Computed values

## (010)-oriented RhSbO₄ surface (P2₁/c), 9.2 Å thick film
r2SCAN+rVV10 results
ionization potential: 6.35 eV

## strontium nickel phosphide SrNi₆P₂ (P4/mmm), neutral interstitial nickel, 36-atom host supercell
r2SCAN+rVV10 results
DOS within ~0.4 eV of EF: 0.889 states/eV per atom
spin polarization near the Fermi level: -27.55 %
maximum spin magnetic moment on a single atom: 0.873 μ_B

## ordered In₀.₅Al₀.₅Sb (Cm)
MACE-MPA-0 (machine-learned potential) results
V/N: 26.4 Å3/atom

## Pt₃Ag₇ intermetallic (Pmm2), (110) face, 4.6 Å thick film
DFT-r2SCAN results
remark: doubtful
DOS within ~0.2 eV of EF: 0.659 states/eV per atom

## Cs₄TlBi₃ intermetallic (Pmm2), neutral vacant bismuth site (site 2 of 3), 32-atom host supercell
DFT-r2SCAN results
DOS within ~0.4 eV of EF: 0.480 states/eV per atom

## manganese palladium telluride MnPdTe₄ (C2/m), (010) face, 8.0 Å thick film
DFT-r2SCAN results
DOS within ~0.2 eV of EF: 0.461 states/eV per atom
spin polarization near the Fermi level: -0.14 %
maximum spin magnetic moment on a single atom: 4.356 μ_B

## manganese titanium vanadium selenide MnTiVSe₄ (P1), tin on the titanium site, 1 out of 4
PET-OMat-S (machine-learned potential) results
substitution energy E_sub: 2.69 eV

## niobium vanadium sulfide NbV₂S₆ (P3̄1m)
revTPSS results
DOS within ~0.4 eV of EF: 0.592 states/eV per atom
spin polarization near the Fermi level: 42.46 %
maximum spin magnetic moment on a single atom: 1.064 μ_B

## Mg₃ScZn₈ intermetallic (P3m1), neutral vacant zinc site (site 1 of 4), 36-atom supercell, elemental reference states
DFT-r2SCAN results
defect formation energy: 0.87 eV

## Sr₄Ca₄Si₃Ge (I4mm)
DFT (LDA) results
remark: doubtful: it includes the strain energy of another functional's geometry
alloy formation enthalpy from the P4/nmm parent compounds SrCaGe and SrCaSi: 0.063 meV/atom

## cesium silver carbide CsAgC₂ (P4₂/mmc), arsenic on the carbon site, 1 out of 16
DFT-HSE06 results
calculated maximum gap around the Fermi energy: 1.954 eV
calculated E_LUMO − E_HOMO: 0.857 eV
M_tot per cell: 1 μ_B
maximum spin magnetic moment on a single atom: 0.326 μ_B

## (112̄0)-oriented copper indium sulfide surface (R3m), 9.7 Å thick film
DFT (LDA) results
ionization potential: 4.90 eV
expt.: CuInS2 (I-42d): ionisation energy 5.05 eV

## MnRu₅Ga₄ intermetallic (P4/mmm), (110) face, 8.4 Å thick film
DFT-r2SCAN results
remark: doubtful
average nearest-neighbor distance: 2.553 Å
film thickness measured between the outermost atomic centers: 6.644 Å
minimum atomic pair distance r_min: 2.499 Å

## radium bismuth oxide RaBi₂O₆ (C2/m)
DFT-PBEsol results
remark: doubtful
hole conductivity effective mass (directional harmonic mean): 1.885 mₑ

## Si₅C (P2/m), arsenic on the silicon site (site 3 of 5), 1 out of 20
GFN1-xTB (tight binding) results
DOS within ~0.4 eV of EF: 0.253 states/eV per atom

## titanium platinum carbide Ti₃PtC₂ (P6₃/mmc), neutral vacant platinum site, 48-atom host supercell
rev-vdW-DF2 results
DOS within ~0.4 eV of EF: 0.583 states/eV per atom